First-principles data

1. melt-quenched amorphous InGaZnO<sub>4</sub> (quench rate 270 K/ps), O atom (bonded to 3 Ga; 2.60 Å from the defect) at interstitial H (charge -1; as a hydroxyl; nearest metals Ga at 2.5 Å, Ga at 2.6 Å, Zn at 2.6 Å, Ga at 2.8 Å and Zn at 2.9 Å): DFT (r2SCAN) (remark: not checked against measurements; a learned potential made the glass; it may ionize in a larger cell; metals trap two of the electrons, and in HSE06 such forms are almost never as stable as charge +1; without the cell's charged background, about 0.2 eV higher per unit of positive charge; with the core hole its sign may differ) initial-state O 1s core-level shift (CLS) from the mean O binding energy in the defect-free film 0.47 eV, defect-induced initial-state shift in the O 1s binding energy of the same atom 0.18 eV
2. amorphous In-Ga-Zn oxide (In:Ga:Zn = 1:1:4), O atom (bonded to 1 In, 1 Ga and 1 Zn; 1.59 Å from the defect) at interstitial H (charge +1; as a hydroxyl; nearest metals Zn at 2.5 Å, In at 2.6 Å, Ga at 2.7 Å, In at 2.8 Å and Zn at 2.9 Å): DFT (r2SCAN) (remark: not checked against measurements; a learned potential made the glass; without the cell's charged background, about 0.2 eV higher per unit of positive charge; with the core hole its sign may differ) initial-state O 1s core-level shift (CLS) from the mean O binding energy in the defect-free film -0.34 eV, defect-induced initial-state shift in the O 1s binding energy of the same atom 0.10 eV
3. a-In–Ga–Zn–O with cation ratio In:Ga:Zn = 10:1:1, O atom (bonded to 4 In; 3.21 Å from the defect) at an O vacancy (charge 0; the missing O was bonded to 3 In; nearest metals In at 1.9 Å, In at 2.0 Å, In at 2.3 Å, In at 3.5 Å and In at 3.8 Å): DFT (r2SCAN) (remark: not checked against measurements; a learned potential made the glass; it may ionize in a larger cell; with the core hole its sign may differ) initial-state O 1s core-level shift (CLS) from the mean O binding energy in the defect-free film 0.20 eV, defect-induced initial-state shift in the O 1s binding energy of the same atom 0.07 eV
4. a-In–Ga–Zn–O with cation ratio In:Ga:Zn = 1:3:2, O atom (bonded to 2 In and 1 Ga; 2.97 Å from the defect) at interstitial H (charge +1; as a hydroxyl; nearest metals Ga at 2.4 Å, Ga at 2.5 Å, Ga at 2.5 Å, Ga at 2.7 Å and In at 3.2 Å): DFT (r2SCAN) (remark: not checked against measurements; a learned potential made the glass; without the cell's charged background, about 0.2 eV higher per unit of positive charge; with the core hole its sign may differ) initial-state O 1s core-level shift (CLS) from the mean O binding energy in the defect-free film -0.45 eV, defect-induced initial-state shift in the O 1s binding energy of the same atom 0.05 eV
5. a-In-Ga-O (cation ratio In:Ga = 2:1), O atom (bonded to 3 In; 3.78 Å from the defect) at interstitial H (charge -1; as a hydroxyl; nearest metals Ga at 2.4 Å, In at 2.4 Å, Ga at 2.4 Å, In at 2.7 Å and Ga at 2.7 Å): DFT (r2SCAN) (remark: not checked against measurements; a learned potential made the glass; the structure isn't a minimum in HSE06; metals trap two of the electrons, and in HSE06 such forms are almost never as stable as charge +1; without the cell's charged background, about 0.2 eV higher per unit of positive charge; with the core hole its sign may differ) initial-state O 1s core-level shift (CLS) from the mean O binding energy in the defect-free film 0.10 eV, defect-induced initial-state shift in the O 1s binding energy of the same atom -0.02 eV
6. a-In-Ga-O (cation ratio In:Ga = 1:1), O atom (bonded to 2 In and 2 Ga; to 1 In and 2 Ga without the defect; 3.51 Å from the defect) at an O vacancy holding two H (charge +2; as one H on metal and a hydroxyl; the missing O was bonded to 1 In and 2 Ga; nearest metals Ga at 1.8 Å, Ga at 1.9 Å, In at 2.4 Å, Ga at 3.4 Å and In at 3.8 Å): DFT (r2SCAN) (remark: not checked against measurements; a learned potential made the glass; without the cell's charged background, about 0.2 eV higher per unit of positive charge; with the core hole its sign may differ) initial-state O 1s core-level shift (CLS) from the mean O binding energy in the defect-free film 0.53 eV, defect-induced initial-state shift in the O 1s binding energy of the same atom 0.51 eV
7. amorphous In-Ga-Zn oxide (In:Ga:Zn = 2:1:1), O atom (bonded to 3 In and 1 Ga; 3.90 Å from the defect) at interstitial H (charge -1; as a hydroxyl; nearest metals In at 2.6 Å, In at 2.7 Å, Zn at 2.8 Å, Ga at 2.8 Å and Zn at 3.2 Å): DFT (r2SCAN) (remark: not checked against measurements; a learned potential made the glass; it may ionize in a larger cell; metals trap two of the electrons, and in HSE06 such forms are almost never as stable as charge +1; without the cell's charged background, about 0.2 eV higher per unit of positive charge; with the core hole its sign may differ) initial-state O 1s core-level shift (CLS) from the mean O binding energy in the defect-free film -0.21 eV, defect-induced initial-state shift in the O 1s binding energy of the same atom -0.02 eV
8. amorphous Ga2O3, O atom (neighbours Ga at 1.84 Å (which has 4 O), Ga at 1.90 Å (5 O), Ga at 1.91 Å (3 O); 3.06 Å from the defect) at an O vacancy (charge 0; the missing O was bonded to 3 Ga; nearest metals Ga at 1.5 Å, Ga at 1.7 Å, Ga at 2.2 Å, Ga at 3.3 Å and Ga at 3.5 Å): DFT (r2SCAN) (remark: not checked against measurements; a learned potential made the glass; with the core hole its sign may differ) initial-state O 1s core-level shift (CLS) from the mean O binding energy in the defect-free film 0.09 eV, defect-induced initial-state shift in the O 1s binding energy of the same atom -0.27 eV